DFT results

With HSE06, we obtain for Mg2Zn2S3Se (Pm) a computed band gap of 3.4 eV. Calculations on Ca2Zn4Si3Ge (Amm2) with r2SCAN yield an average distance between Ge and its 5 nearest neighbours of 2.526 angstrom. Calculations on RbCrSe2 (R3m) with PBEsol+DMFT yield a long-time d-shell moment in the paramagnet (maximum over sites) of 3.277 Bohr magnetons and a max. instantaneous d moment of 3.467 Bohr magnetons. With r2SCAN, we obtain for Ti2Ni3Al (P4/mmm) a minimum optical phonon frequency ω_min at the Γ point (imaginary modes negative) of 17.62 cm⁻¹. Calculations on MgTiRhGa (F-43m) with LAK yield a mean atomic volume of 15 Å³ per atom. Calculations on Co2N (Pnnm) (shear strain of +5.4% between the [001] and [100] directions) with PET-OMAD-S (machine-learned potential) yield an E_strained − E_unstrained of 7.821 meV per atom and a shear stress of 5.333 GPa. With PET-OMat-S (machine-learned potential), we obtain for Ti2NbV3N6 (R3) (remark: without LO-TO splitting) an ω_max(Γ) of 602 cm⁻¹. Calculations on L12 CrNi3 (uniaxially strained by +2% along [001], zero transverse strain) with LAK yield a net magnetic moment μ of 1.1 μB/atom.